Simulation summary

Formula  Symmetry  Theory  Theoretical smallest valence-to-conduction band separation at the same k-point [eV]  Theoretical E_gap with SO coupling [eV]
YbRe2O8  P-3m1  r2SCAN+rVV10  0.28  0.00